Computed values

- bare Ru(0001) surface, O atom (bonded to 3 Ru of the surface) of the adsorbed product of the step OMe* → O* + CH3* (earlier: OMe is adsorbed alone), coverage 0.99 per nm²: r²SCAN+rVV10 (remark: the product may have lower forms) shortest O(adsorbate)–Ru(surface) bond length 1.98 Å, longest O–Ru bond length to the surface 1.99 Å, vertical position with respect to the top non-H surface atom prior to adsorption 1.2 Å
- freestanding (010)-oriented nonpolar Pbcn HfO₂ thin film with a thickness of 5 cation layers, indexed on a 4.9 × 5.7 × 5.2 Å cell, bare: r²SCAN+rVV10 (remark: not checked against measurements) average bond distance in metal layer 1 counting inward from the surface (mean of top and bottom) 2.037 Å, average bond distance in metal layer 2 counting inward from the surface (mean of top and bottom) 2.080 Å, average bond distance in metal layer 3 counting inward from the surface (mean of top and bottom) 2.081 Å
- disilicon dinitride oxide (Cmc2₁, No. 36), Ti replacing Si (Ti_Si), charge -2, spin 1, about C1 symmetry, nucleus: Ti with 1 O at 1.91 Å and 3 N at 2.05 to 2.08 Å, part of the defect and with the most spin: HSE06 (remark: transition-metal guests' couplings missed their lab check; this charge is never the stable one; the ground state is unsure; much of the isotropic part may be the PAW potential's error; the orbital term is left out, and may be large) isotropic HFCC of titanium-47 32.8 MHz
- BBr₃ adsorbed on α-cristobalite SiO₂(101) with 4.9 × 10¹⁴ single silanols per cm², coverage 0.61 per nm², intact: r²SCAN+rVV10 minimum B-O distance between adsorbate B and surface O 1.55 Å, shortest O-H···Br hydrogen bond length, from surface H to acceptor Br 2.35 Å, largest adsorption-induced change in B-Br bond length 0.120 Å